Computed values

Task: estimate the r2SCAN+rVV10 result for orthorhombic Nb$_{2}$Si$_{2}$CGe$_{3}$ (space group Cmm2, orthorhombic) (on the lattice of Pb2Si2CGe3).
Answer: near-Fermi-level density of states (DOS, window half-width ≈ 0.2 eV) 0.766 states/eV per atom

Task: estimate the HSE06 result for hexagonal CdAuSb (space group P6$_{3}$mc, hexagonal) (on the lattice of MgAuSb).
Answer: near-Fermi-level density of states (DOS, window half-width ≈ 0.2 eV) 0.253 states/eV per atom

Task: estimate the HSEsol result for tetragonal BaIrPb (space group P4/nmm, tetragonal).
Answer: near-Fermi-level density of states (DOS, window half-width ≈ 0.2 eV) 0.496 states/eV per atom

Q: What does r²SCAN give for CrB-type NbB (space group Cmcm)?
A: The near-Fermi-level density of states (DOS, window half-width ≈ 0.2 eV) is 0.230 states/eV per atom and the mean Fermi velocity ⟨v$_{F}$⟩ is 6.128 10⁵ m/s.

Q: What does HSE06 give for tetragonal Ti$_{5}$Zn$_{2}$Al (space group I4/mmm, tetragonal)?
A: The near-Fermi-level density of states (DOS, window half-width ≈ 0.2 eV) is 0.673 states/eV per atom, the G$_{Hill}$ is 62.73 GPa, the Young's modulus (Voigt–Reuss–Hill average) is 159.7 GPa, the elastic stiffness constant C$_{11}$ is 180.3 GPa, the elastic stiffness constant C$_{12}$ is 88.24 GPa and the elastic stiffness constant C$_{13}$ is 87.25 GPa.

Task: estimate the vdW-DF-cx result for tetragonal Sc$_{4}$Au$_{3}$Cu (space group P4/mmm, tetragonal) (+1.5% biaxial strain in the (001) plane).
Answer: near-Fermi-level density of states (DOS, window half-width ≈ 0.2 eV) 0.775 states/eV per atom

Task: estimate the PBEsol+SOC result for tetragonal MnPt$_{6}$In (space group P4/mmm, tetragonal).
Answer: near-Fermi-level density of states (DOS, window half-width ≈ 0.2 eV) 0.780 states/eV per atom, largest local magnetic moment (spin contribution) 3.597 Bohr magnetons and largest orbital moment magnitude on any atom 0.029 Bohr magnetons

Task: estimate the optB88-vdW result for monoclinic PtPdNi$_{2}$SiGe$_{3}$ (space group Pm, monoclinic) (-1.6% uniaxial strain along [001]).
Answer: near-Fermi-level density of states (DOS, window half-width ≈ 0.2 eV) 0.338 states/eV per atom, E$_{strain}$ 1.246 meV per atom and σ (uniaxial, tension positive) -1.799 GPa

Task: estimate the PBEsol result for tetragonal Mn$_{5}$Te$_{4}$ (space group I4/m, tetragonal) (spins ferromagnetic) (remark: doubtful: it relaxed to a cell whose proportions differ from the given one's by over 8%).
Answer: near-Fermi-level density of states (DOS, window half-width ≈ 0.2 eV) 0.700 states/eV per atom, spin polarization near E$_{F}$ 54.16 % and largest local magnetic moment (spin contribution) 2.021 Bohr magnetons

Task: estimate the r²SCAN result for rhombohedral TiInBr$_{6}$ (space group R$\bar{3}$, rhombohedral).
Answer: near-Fermi-level density of states (DOS, window half-width ≈ 0.2 eV) 0.345 states/eV per atom, G$_{Hill}$ 17.67 GPa, Young's modulus (Voigt–Reuss–Hill average) 42.74 GPa, elastic stiffness constant C$_{11}$ 42.83 GPa, elastic stiffness constant C$_{12}$ 8.01 GPa and elastic stiffness constant C$_{13}$ 17.24 GPa

Task: estimate the r²SCAN result for tetragonal Ni$_{2}$CuIn (space group P4/mmm, tetragonal).
Answer: near-Fermi-level density of states (DOS, window half-width ≈ 0.2 eV) 0.334 states/eV per atom

Task: estimate the r²SCAN result for tetragonal MnPtZn$_{2}$ (space group P4/mmm, tetragonal) (at 2.5 GPa).
Answer: near-Fermi-level density of states (DOS, window half-width ≈ 0.2 eV) 0.423 states/eV per atom, mean Fermi velocity ⟨v$_{F}$⟩ 6.358 10⁵ m/s, spin polarization near E$_{F}$ -44.41 % and largest local magnetic moment (spin contribution) 3.937 Bohr magnetons

Q: What does LDA give for tetragonal Cu$_{2}$AuGaSe$_{4}$ (space group I$\bar{4}$2m, tetragonal) (+2% biaxial strain in the (100) plane, other dimensions held) (remark: doubtful: the average over energy may be far from the value at the Fermi level itself, and can even change the other way)?
A: The near-Fermi-level density of states (DOS, window half-width ≈ 0.2 eV) is 0.651 states/eV per atom.

Task: estimate the r2SCAN+SOC result for hexagonal Y$_{3}$RuPb$_{3}$Ge$_{2}$ (space group P$\bar{6}$2m, hexagonal).
Answer: near-Fermi-level density of states (DOS, window half-width ≈ 0.2 eV) 0.459 states/eV per atom

Q: What does PBEsol give for orthorhombic ordered Sn$_{0.3}$Ge$_{0.4}$Si$_{0.3}$ (space group Imm2, orthorhombic) (+1.5% biaxial strain in the (001) plane, other dimensions held)?
A: The near-Fermi-level density of states (DOS, window half-width ≈ 0.2 eV) is 0.036 states/eV per atom, the E$_{strain}$ is 4.676 meV per atom and the ⟨σ$_{∥}$⟩ (tension positive) is 2.023 GPa.

Task: estimate the r²SCAN result for orthorhombic ZrFeH (space group Pmma, orthorhombic).
Answer: near-Fermi-level density of states (DOS, window half-width ≈ 0.2 eV) 0.420 states/eV per atom, spin polarization near E$_{F}$ 12.37 %, largest local magnetic moment (spin contribution) 1.627 Bohr magnetons and μ$_{orb}$ of the most magnetic element 0.035 Bohr magnetons

Q: What does MVS give for tetragonal Cr$_{3}$Pt$_{4}$Cu (space group P4/mmm, tetragonal) (remark: not the ground state)?
A: The near-Fermi-level density of states (DOS, window half-width ≈ 0.2 eV) is 1.141 states/eV per atom and the spin polarization near E$_{F}$ is 54.94 %.

Q: What does HSE06 give for monoclinic Fe$_{6}$Ga$_{2}$Al (space group C2/m, monoclinic)?
A: The near-Fermi-level density of states (DOS, window half-width ≈ 0.2 eV) is 0.225 states/eV per atom, the spin polarization near E$_{F}$ is -16.62 % and the largest local magnetic moment (spin contribution) is 2.919 Bohr magnetons.

Task: estimate the N12-SX result for Pt3Te2 (space group R32).
Answer: near-Fermi-level density of states (DOS, window half-width ≈ 0.2 eV) 0.251 states/eV per atom

Task: estimate the r²SCAN result for rhombohedral Hf$_{2}$Mn$_{3}$Ga (space group R$\bar{3}$m, rhombohedral) (at 20 GPa).
Answer: near-Fermi-level density of states (DOS, window half-width ≈ 0.2 eV) 0.721 states/eV per atom

Q: What does PBEsol give for La5Ag4Si (space group P4/mmm)?
A: The near-Fermi-level density of states (DOS, window half-width ≈ 0.2 eV) is 1.003 states/eV per atom.

Task: estimate the r²SCAN result for rhombohedral W$_{2}$CrMn$_{3}$ (space group R$\bar{3}$m, rhombohedral) (remark: doubtful).
Answer: near-Fermi-level density of states (DOS, window half-width ≈ 0.2 eV) 0.837 states/eV per atom, spin polarization near E$_{F}$ -26.90 %, G$_{Hill}$ 135.7 GPa, Young's modulus (Voigt–Reuss–Hill average) 327.7 GPa, elastic stiffness constant C$_{11}$ 366.5 GPa and elastic stiffness constant C$_{12}$ 71.41 GPa

Task: estimate the HSE06 result for Sr2Ni6Sn (space group C2/m) (-0.5% uniaxial strain along [100]).
Answer: near-Fermi-level density of states (DOS, window half-width ≈ 0.2 eV) 0.293 states/eV per atom, E$_{strain}$ 0.019 meV per atom and σ (uniaxial, tension positive) -0.242 GPa

Q: What does vdW-DF-cx give for Y2Sc2BiSe3 (space group Cmmm) (on the lattice of Y2Sc2BiTe3)?
A: The near-Fermi-level density of states (DOS, window half-width ≈ 0.2 eV) is 0.609 states/eV per atom.